Within DFT (PBE), EuTe (europium telluride) (P63/mmc) is found to have a computed band gap of 0.00 eV. When EuTe (Fm-3m) is measured, the optical gap is 2.0 eV (4f-5d edge, optical spectroscopy).
Na(HF)2F·H2O (Cc) (start: r²SCAN) was studied in GW (G0W0 from r2SCAN), where its computed band gap equals 11.21 eV.
LiH5TeO6 (P1) was studied in r2SCAN+rVV10, where its computed band gap equals 3.78 eV.
Within hybrid DFT (HSE06), Ba6Hf4O13(OH)2 (P1) is found to have a computed band gap of 4.61 eV.